DFT results

| crystal | symmetry | theory | result |
|---|---|---|---|
| Nb-Mn-Fe compound NbMnFe4 | F-43m, cubic | r2SCAN | site-projected magnetic moment of Nb -0.97 μB; site-projected magnetic moment of Mn 3.67 μB; site-projected magnetic moment of Fe 2.53 μB |
| lanthanum aluminum germanide La2AlGe2 | C2/c, monoclinic | r2SCAN | site-projected magnetic moment of La 0.12 μB |
| CoTi2S4 | Fd-3m | r2SCAN | site-projected magnetic moment of Co 2.10 μB; site-projected magnetic moment of Ti -0.61 μB; site-projected magnetic moment of S 0.06 μB |
| lanthanum yttrium phosphide La2YP2 | P4/mbm, tetragonal | r2SCAN+rVV10 | site-projected magnetic moment of La 0.05 μB; site-projected magnetic moment of Y 0.08 μB |
| RbCuAsCl6 | C2, monoclinic | r2SCAN+rVV10 | site-projected magnetic moment of Cu 0.60 μB |
| Mn-Ni-Ga compound Mn2Ni3Ga | P-3m1, trigonal | r2SCAN | site-projected magnetic moment of Mn 3.70 μB; site-projected magnetic moment of Ga -0.03 μB |
| La-Mg-Co compound LaMg2Co9 | R-3m, rhombohedral | r2SCAN | site-projected magnetic moment of La -0.23 μB; site-projected magnetic moment of Mg -0.10 μB |
| magnesium zinc ruthenium oxide Mg2ZnRuO6 | R3, rhombohedral | r2SCAN | site-projected magnetic moment of Ru 1.08 μB |